Computed values

Within r2SCAN meta-GGA, Pr2GaAl2Ge (Pmm2) (remark: 4f moments left out) is found to have a net magnetic moment μ of 0.00 μB per atom.
Within r2SCAN meta-GGA, perovskite HgMnO3 is found to have a net magnetic moment μ of 0.00 μB per atom.
Sr4SnTe5 (R-3m) was studied in r2SCAN+rVV10, where its net magnetic moment μ equals 0.00 μB per atom.
Within r2SCAN meta-GGA, Pd2GaVO4 (R-3m) is found to have a net magnetic moment μ of 0.00 μB per atom.
Within r2SCAN+U, MnPtO4 (P2/c) is found to have a net magnetic moment μ of 0.00 μB per atom.
PdS2 (R-3m) was studied in HSE06+D3, where its net magnetic moment μ equals 0.00 μB per atom.
AlSnPO6 (P312) was studied in r2SCAN meta-GGA, where its net magnetic moment μ equals 0.00 μB per atom.
Within DFT-LDA, half-Heusler TiPtSb is found to have a net magnetic moment μ of 0.29 μB per atom.
MnFeCo2 (Fm-3m) was studied in r2SCAN meta-GGA, where its net magnetic moment μ equals 2.27 μB per atom.
wilkmanite (Ni3Se4) (C2/m) was studied in r2SCAN meta-GGA, where its net magnetic moment μ equals 0.06 μB per atom.
Within r2SCAN+rVV10, WSeS (P-6m2) is found to have a net magnetic moment μ of 0.00 μB per atom.
CaMg2(PO4)2 (P-3) was studied in r2SCAN meta-GGA, where its net magnetic moment μ equals 0.00 μB per atom.
Within r2SCAN+rVV10, perovskite-type YRh3B (remark: the magnetic order is undecided) is found to have a net magnetic moment μ of 0.10 μB per atom.
Ti3BeB4C (P-6m2) was studied in r2SCAN meta-GGA, where its net magnetic moment μ equals 0.00 μB per atom.
Within HSE06 hybrid DFT, BeP2 (I-42d) is found to have a net magnetic moment μ of 0.00 μB per atom.
1T-GeS2 (P-3m1) was studied in optB86b-vdW, where its net magnetic moment μ equals 0.00 μB per atom.
SnP2Se3S3 (R3) was studied in r2SCAN+rVV10, where its net magnetic moment μ equals 0.00 μB per atom.
LaY7O12 (C2/c) was studied in HSE06 hybrid DFT, where its net magnetic moment μ equals 0.00 μB per atom.
Within r2SCAN meta-GGA, BaAg8 (I4/m) is found to have a net magnetic moment μ of 0.00 μB per atom.
HgGeTe (P3m1) was studied in r2SCAN+rVV10, where its net magnetic moment μ equals 0.00 μB per atom.
Sc2AsTe (P63/mmc) was studied in r2SCAN+rVV10, where its net magnetic moment μ equals 0.00 μB per atom.
Within r2SCAN meta-GGA, La3AlPo6 (Cmc21) is found to have a net magnetic moment μ of 0.00 μB per atom.
TlHg3Cd3GeAs3S12 (R3) was studied in r2SCAN+rVV10, where its net magnetic moment μ equals 0.00 μB per atom.
Within r2SCAN+rVV10, cinnabar-type HgSe is found to have a net magnetic moment μ of 0.00 μB per atom.
In7Ir9S24 (C2/m) was studied in r2SCAN+rVV10, where its net magnetic moment μ equals 0.00 μB per atom.
Within DFT (PBEsol), Li2CuSb (F-43m) is found to have a net magnetic moment μ of 0.00 μB per atom.
PbSb3OSe3SF (C2/m) was studied in HSE06+D3, where its net magnetic moment μ equals 0.00 μB per atom.
Within r2SCAN meta-GGA, ZnAl2S4 (I-4) is found to have a net magnetic moment μ of 0.00 μB per atom.
Within r2SCAN meta-GGA, Ta2NbRh (Fm-3m) is found to have a net magnetic moment μ of 0.00 μB per atom.
Within r2SCAN+rVV10, Sr2BiBr (R-3m) is found to have a net magnetic moment μ of 0.00 μB per atom.
Rb2CdSnTe4 (I-42m) was studied in r2SCAN+rVV10, where its net magnetic moment μ equals 0.00 μB per atom.
Within r2SCAN meta-GGA, Rb3ReO5 (P212121) is found to have a net magnetic moment μ of 0.00 μB per atom.